Q: What does AM05 give for MoZrCN (P4/mmm) (on the lattice of HfZrCN)?
A: The electronic density of states near the Fermi level (within about 0.2 eV) is 0.550 states/eV per atom and the average band velocity magnitude at EF is 5.357 10⁵ m/s.

Task: estimate the PBE result for vanadium nickel silicide (VNi3Si4) (Pm).
Answer: electronic density of states near the Fermi level (within about 0.2 eV) 0.447 states/eV per atom

Q: What does r2SCAN give for the Au-Cu-In compound AuCuIn (F-43m)?
A: The electronic density of states near the Fermi level (within about 0.2 eV) is 0.378 states/eV per atom.

Q: What does PBEsol give for Zn3TlPAs2 (P-6m2) (+1% biaxial strain in the (0001) plane, other dimensions held)?
A: The electronic density of states near the Fermi level (within about 0.2 eV) is 0.496 states/eV per atom and the energy difference ΔE with respect to the unstrained lattice is 1.485 meV atom⁻¹.